Calculated properties

- zircon (ZrSiO4), Al_Zr center, chemical potentials referenced to the elemental phases: rev-vdW-DF2 with HSE06 band edges (remark: not checked against measurements) defect formation energy at mid-gap 3.86 eV, energetically most favorable charge state, Fermi level halfway between VBM and CBM -1 e
- interface model of monoclinic HfO2(001) on a-SiO2, O vacancy with 2 La in place of 2 Hf beside it (charge 0; 0.9 Å into the monoclinic HfO2 from the interface; nearest its centre are La at 1.9 Å, La at 2.0 Å and O at 2.1 Å) in a stack: PBEsol on HSE06 geometries (remark: atoms' shifts narrowly missed their lab check; one small model of the interface; includes a wider rearrangement of the stack) initial-state O 1s XPS shift produced by the defect at a single atomic site 4.0 Å from its center -0.65 eV, initial-state O 1s XPS shift produced by the defect at a single atomic site 4.1 Å from its center 0.24 eV, initial-state O 1s XPS shift produced by the defect at a single atomic site 4.2 Å from its center -0.05 eV, initial-state O 1s XPS shift produced by the defect at a single atomic site 4.3 Å from its center 0.00 eV, initial-state O 1s XPS shift produced by the defect at a single atomic site 4.7 Å from its center 0.10 eV, initial-state Si 2p XPS shift produced by the defect at a single atomic site 4.7 Å from its center -0.58 eV
- disordered RuO2 adlayer on Ru(0001) with surface OH coverage of 3.8 per nm² (model of native RuOx on Ru), reaction SiMe3(NMe2) → C5H14NSi* + H* (by C-H scission; SiMe3(NMe2) = (dimethylamino)trimethylsilane), 1.57 nm² supercell: RPBE//r2SCAN+rVV10 (remark: not checked against measurements; its electronic state is in doubt; one patch of a glass that a learned potential made) reaction energy to the adsorbed products, relative to the separated reactants -0.49 eV
- AlMe3 adsorbed on α-cristobalite SiO2(101) with 4.9 NH2 per nm², non-dissociative adsorption, θ = 0.61 nm⁻²: RPBE-D3//r2SCAN+rVV10 (remark: not checked against measurements; counts from the monomer, though the vapour can be largely dimers; the surface is metastable, as it has a lower form) adsorption energy, defined as E(adsorbate/surface) − E(surface) − E(free adsorbate) -1.38 eV
- P42/nmc-phase HfO2 whose cation sites are 6.25% Gd and whose O sites are 1.56% vacant, the vacancies compensating the dopant, in-plane cell vectors of the polar phase's (001) plane scaled by +3% biaxial strain, own orientation of lowest energy, one special quasi-random Hf30Gd2O63 cell: r2SCAN+rVV10 (remark: the tetragonal cell is distorted, and is tetragonal only on average) volume per cation 35.35 Å3, average biaxial film stress σf (compressive negative) 5.6 GPa
- Ge–Ge bond oxidation in GeF3-GeH3 (a germanium cluster model) by H2O2 in aqueous solution, stepwise oxidative pathway, 1 M etchant, 3 added explicit waters: ωB97M-V/C-PCM//B3LYP-D4 (remark: this method missed its lab check) Gibbs free energy of the reactant complex relative to the separated reactants at 25 °C 16.0 kJ/mol, Gibbs free energy of TS1 (Ge–O formation, Ge–Ge cleavage and H transfer) relative to the separated reactants at 25 °C 51.1 kJ/mol, Gibbs energy of the first intermediate relative to the separated reactants (with the bond broken and nothing in its place, 25 °C) 18.0 kJ/mol, ΔG(INT2) vs. separated reactants (bond broken, site left vacant, 25 °C) 14.3 kJ/mol, Gibbs energy of the third intermediate relative to the separated reactants (with the bond broken and nothing in its place, 25 °C) 13.1 kJ/mol, Gibbs energy of the fourth transition state relative to the separated reactants (Ge-O forms, O-O breaks and H transfer, 25 °C) 82.6 kJ/mol
- Mo in Im-3m, #229, Ti-C pair (Ti on Mo's site and interstitial C), supercell with 108 lattice sites: r2SCAN (remark: not checked against measurements; the interaction reaches far, so further shells and periodic images may matter) binding energy of the lowest-energy configuration found (positive = attractive) 0.308 eV
- interstitial oxygen in amorphous indium gallium zinc oxide (In:Ga:Zn = 1:3:6), site mean: HSE06 (relaxed in HSE06) (remark: a learned potential made the glass; not checked against measurements, and a related check on crystals missed) E_CBM - E(-/0) 0.76 eV, E_CBM - E(2-/-) 1.64 eV, E(2-/0) - E_VBM 1.47 eV, E(-/0) - E_VBM 1.91 eV, E(2-/-) - E_VBM 1.03 eV
- a-Ga-Zn-O (cation ratio Ga:Zn = 5:1), O atom (of a hydroxyl; neighbours Ga at 1.88 Å (which has 5 O), Zn at 2.20 Å (5 O); H at 0.964 Å; 0.96 Å from the defect) at interstitial H (charge -1; as a hydroxyl; nearest metals Ga at 2.6 Å, Zn at 2.7 Å, Ga at 3.1 Å, Ga at 3.2 Å and Ga at 3.3 Å): LAK on r2SCAN geometries (remark: such values missed their lab check; a learned potential made the glass; metals trap two of the electrons, and in HSE06 such forms are almost never as stable as charge +1; includes a lasting rearrangement of the glass) C_Q(¹⁷O) -7.14 MHz, electric-field-gradient (EFG) asymmetry η 0.34
- Cl adlayer on the mixed Co/Si-terminated CoSi2(110) surface, surface cell area 1.21 nm²: RPBE//rev-vdW-DF2 (remark: not checked against measurements; lies above a mixture of thinner and denser layers in rev-vdW-DF2) mean formation energy per adsorbate at 12.4 per nm², against Cl2(g) -0.80 eV
- TaN in Fm-3m, #225, fully relaxed (001)[110] shear deformation: PBEsol (remark: in r2SCAN the structure is unstable, or nearly so, even before it's strained) true (Cauchy) shear stress when sheared by 1.4% 0.79 GPa, true (Cauchy) shear stress when sheared by 3.5% 2.07 GPa, true (Cauchy) shear stress when sheared by 7% 4.74 GPa, true (Cauchy) shear stress when sheared by 10.5% 6.99 GPa, true (Cauchy) shear stress when sheared by 14% 8.99 GPa, true (Cauchy) shear stress when sheared by 15.8% 9.59 GPa
- single Na atom on free-standing ML 1H-WS2 with one empty S column: rev-vdW-DF2 on r2SCAN+rVV10 geometries (remark: not checked against measurements) out-of-plane migration barrier through the layer from the landing site 7.37 eV
- gaseous SnF(OH)3: PBE0-D3(BJ) Sn-F bond length (central atom to ligand) 1.911 Å, Sn-O bond length (central atom to ligand) 1.931 Å, IAO net atomic charge on the central tin atom 1.97 e, q(Sn) of the central atom from Bader analysis 2.53 e
- nonpolar orthorhombic Pbcn polymorph of HfO2 in which Al occupies 6.25% and Si occupies 3.12% of the metal sites while vacancies on 1.56% of the O sites maintain electroneutrality, relaxed lattice parameters and positions (zero stress), one Hf29Al2SiO63 SQS, no configurational averaging: PBEsol (remark: not checked against measurements) energy relative to the polar orthorhombic Pca2_1 phase 47.8 meV per formula unit
- GaCl3 on H-terminated Si0.5Ge0.5(100)-(2×1), with one H per dimer atom, non-dissociative adsorption, θ = 0.82 nm⁻²: r2SCAN+rVV10 (remark: not checked against measurements; one random arrangement of the alloy; counts from the monomer, though the vapour can be largely dimers; at best metastable, as a reacted form is lower in r2SCAN+rVV10) adsorption energy, defined as E(adsorbate/surface) − E(surface) − E(free adsorbate) -0.77 eV
- m-HfO2, Y_Hf center, charge 0, spin 1/2, about C1 symmetry, nucleus: O with 3 Hf at 2.04 to 2.15 Å, 2.69 Å from the atom with the most spin: HSE06 (remark: a lower, rearranged state exists) ¹⁷O HFC principal value Aii (lowest in magnitude) 1.64 MHz, ¹⁷O A-tensor eigenvalue of intermediate magnitude 2.04 MHz, principal component of A(¹⁷O) with the largest absolute value -8.48 MHz, core-polarization contribution to the ¹⁷O isotropic hyperfine coupling constant 2.75 MHz